[HSE06 on r²SCAN geometries] amorphous Ga-Zn-O with Ga:Zn = 2:1, O atom (bonded to 1 Ga and 3 Zn; 3.44 Å from the defect) at an O vacancy holding two H (charge +2; as one H on metal and a hydroxyl; the missing O was bonded to 2 Ga and 1 Zn; nearest metals Zn at 1.7 Å, Ga at 1.8 Å, Ga at 3.1 Å, Ga at 3.3 Å and Ga at 3.3 Å) (remark: such values missed their lab check; a learned potential made the glass; includes a lasting rearrangement of the glass; the sign means little, as η is near 1): ¹⁷O C_Q = 1.80 MHz
[r2SCAN] monoclinic hafnium dioxide (P2₁/c), Zr_Hf–Mg_Hf center, net charge -2 e (remark: such values missed their lab check): initial-state O 1s core-level binding energy shift relative to the pristine crystal for an atom 0.7 Å from the defect center = -0.89 eV, initial-state O 1s core-level binding energy shift relative to the pristine crystal for an atom 2.3 Å from the defect center = -0.87 eV, initial-state O 1s core-level binding-energy shift relative to the perfect crystal (single atom 2.4 Å from the defect center, lower value of the 2 inequivalent sites at that distance) = -0.94 eV, initial-state O 1s core-level binding energy shift relative to the pristine crystal for an atom 2.4 Å from the defect center (higher value of 2 inequivalent site types at that distance) = -0.35 eV, initial-state O 1s BE shift vs. the perfect crystal (avg. of 2 atoms, 2.9 Å from defect center) = -0.32 eV, initial-state O 1s core-level binding energy shift relative to the pristine crystal for an atom 3.0 Å from the defect center = -0.36 eV
[optB88-vdW on rev-vdW-DF2 geometries] adsorbate-free β-phase Mo₂N(001), ordered monolayer of the amine C4H11N (R-NH2 → RNH2*, R = butyl), 3.69 molecules/nm², 2 per cell (remark: not checked against measurements; r2SCAN+rVV10's magnetism here may be an artefact; the uncoated surface has a lower, rebuilt form): average reaction energy per adsorbate (uncoated surface and gas as reference, negative = favourable) = -1.56 eV
[r²SCAN+rVV10] amorphous SiO2 with 4.1 OH per nm², reaction O-H* + O-Ta(NtBu)(NMe2)2* → (O)2Ta(NtBu)(NMe2)* + HNMe2 (later ligand exchange; following O-H* + Ta(NtBu)(NMe2)3 → O-Ta(NtBu)(NMe2)2* + HNMe2; the grafted Ta is bonded to one O of the surface), 1.45 nm² cell (remark: may be largely strain; one patch of a glass that a learned potential made): ZPE correction to the reaction energy, to the separated products = 0.00 eV
[r2SCAN] amorphous In-Ga-O with In:Ga = 3:1, O atom (bonded to 2 In and 1 Ga; 3.52 Å from the defect) at an O vacancy holding two H (charge +2; as one H on metal and a hydroxyl; the missing O was bonded to 2 In and 2 Ga; nearest metals Ga at 1.8 Å, In at 2.4 Å, Ga at 2.4 Å, In at 2.4 Å and Ga at 3.4 Å) (remark: such values missed their lab check; a learned potential made the glass): ¹⁷O C_Q = 5.40 MHz, EFG asymmetry parameter η = 0.27
[G0W0@ωB97X-D3(BJ)//ωB97X-D3(BJ)] gaseous GaF3(OMe2), name: (dimethyl ether)trifluorogallium (remark: not checked against measurements): electron binding energy of occupied level 2, numbered downward from the highest with degenerate levels taken together = 14.0 eV, electron binding energy of occupied level 3, numbered downward from the highest with degenerate levels taken together = 14.8 eV, electron binding energy of occupied level 4, numbered downward from the highest with degenerate levels taken together = 15.2 eV, electron binding energy of occupied level 5, numbered downward from the highest with degenerate levels taken together = 15.4 eV, electron binding energy of occupied level 6, numbered downward from the highest with degenerate levels taken together = 15.9 eV, electron binding energy of occupied level 7, numbered downward from the highest with degenerate levels taken together = 16.7 eV
[ωB97X-D3(BJ)] gas-phase silylation Cu(iPr-amd) + Si2Cl6 → Cu(SiCl3) + SiCl3N(C(CH3)(NCH(CH3)2))(CH(CH3)2), iPr-amd: N,N'-diisopropylacetamidinate: entropy change of the reaction at 298 K and 1 bar = -9.9 J/(mol K), vibrational zero-point term in ΔrH = 7.0 kJ mol⁻¹
[r²SCAN+rVV10 + SOC] single-atom F adsorbate on free-standing monolayer 2H-WSe₂ at −2% biaxial strain (remark: such values missed their lab check): (+/0) charge transition level above the VBM = -0.43 eV, (+/0) charge transition level below the CBM = 1.85 eV, absolute (+1/0) transition level (vacuum level = 0) = -5.46 eV, (0/-) charge transition level above the VBM = 0.28 eV, (0/-) charge transition level below the CBM = 1.14 eV, absolute (0/-1) transition level (vacuum level = 0) = -4.74 eV
[transition-state theory on r²SCAN+rVV10] amorphous SiOCN (hydrogen content 11 at.%, cell composition Si₄₀O₄₀N₁₈C₁₀H₁₄), reaction Si-N + H2S → Si-SH + H-N of one molecule with one Si-N bond, a single 1.81 Å bond taken as typical, Si under attack has 2 Si–O and 2 Si–N bonds, leaving N bridges 3 Si with angles of 106° and 127° to the attacked bond (remark: not checked against measurements; the glass is a bond-switching model; may be several orders of magnitude too high; no tunnelling or back reaction): log10 of the first-order rate constant in s⁻¹ at 25 °C for a molecule adjacent to the bond = -29.1, log₁₀ of the pseudo-first-order rate constant per bond in s⁻¹, in equilibrium with gas at 1 bar and 25 °C = -30.7
[r²SCAN on r²SCAN+rVV10 geometries] bare W(110), Ru atom (bonded to 6 C, and to 4 W of the surface) of intact adsorbed RuCp2, coverage 0.88 per nm² (remark: partly dissociated, with a bond stretched by over 18%): ground-state q_Bader(Ru) = -0.09 e, Bader charge on core-ionised Ru, counting the hole's positive charge = -0.32 e, core-hole-induced increase in the adsorbate's Bader electron count (overestimates CT) = 1.07
[r²SCAN+rVV10 on rescaled r²SCAN geometries] titanium monocarbide (Fm-3m), sulfur trapped by the carbon vacancy, vacancy creation plus S insertion beside 6 Ti, H₂S dissociating to supply S and give off H₂, removed C at the pure element's chemical potential (remark: not checked against measurements): E_sol (no ZPE) = -0.24 eV, heat of solution with the ZPE correction calculated in r2SCAN = -0.30 eV
[r²SCAN ΔSCF on r²SCAN+rVV10 geometries] bare Si0.5Ge0.5(100), with buckled dimers (p(2×2)), Hf atom (bonded to 4 N, and to 2 Ge of the surface) of intact adsorbed Hf(NMe2)4, coverage 0.82 per nm² (remark: its lab check passed, but had no case like this; one random arrangement of the alloy; its calibration, in a metal, may not carry over; a bond of the surface opens; less sure, as electrons probably drifted into a level that the hole pulls down; less sure for a transition metal in a compound): Hf 4f7/2 core ionization energy (relative to the vacuum level of the surface with no adsorbate, calibrated using one experimental peak) = 20.85 eV
[HSE06] interstitial H near the GeO₂/Ge(001) interface, 7.7 Å into the Ge from interface 2, bonded to 2 Ge at charge +1, bonded to 1 Ge at charge -1 (remark: one site in one model; its depth differs with its charge; this method missed its lab check): spacing of the (q/q−1) and (q+1/q) charge transition levels, U_eff = ε(q/q−1) − ε(q+1/q), at q = 0 = -0.25 eV
[HSE06] O-site vacancy in the amorphous phase of SnO₂, O site adjacent to 4 × Sn, average of 4 such sites (remark: a learned potential made the glass; not checked against measurements): lowest vacancy hopping barrier for a single hop in the +2 charge state = 0.61 eV
[r²SCAN+rVV10] MgSiO₃ in the amorphous state, reaction Mg-O + H2 → Mg-H + H-O of one molecule with one Mg-O bond, 1.91 Å reactive Mg–O bond, one picked for a low TS, attacked Mg: 5 O neighbours, leaving-group O: 1 Si and 2 Mg neighbours at 88° and 170° to the bond, product state (remark: a learned potential made the glass; other bonds change too; the attacked bond doesn't fully break): Bader charge on the attacked Mg atom = 1.69 e, QTAIM charge of the leaving O atom = -1.51 e, Bader charge on the attacking H atom of the molecule = -0.74 e, partial charge (Bader) on the transferred H = 0.65 e
[HSE06 ΔSCF on r²SCAN geometries] amorphous InGaZnO_x (In/Ga/Zn molar ratio 10/1/1), In atom (with a share of the trapped electrons; neighbours O at 2.11, 2.15, 2.17 and 2.23 Å; nearest metal In at 2.93 Å; 2.76 Å from the defect) at interstitial H (charge -1; as a hydroxyl; nearest metals In at 2.5 Å, In at 2.7 Å, In at 2.8 Å, Ga at 2.8 Å and Ga at 2.9 Å) (remark: not checked against measurements; a learned potential made the glass; it may ionize in a larger cell; metals trap two of the electrons, and in HSE06 such forms are almost never as stable as charge +1; without the cell's charged background, about 0.2 eV higher per unit of positive charge): In 3d core-level shift (CLS) from the mean In binding energy in the pristine film = -0.38 eV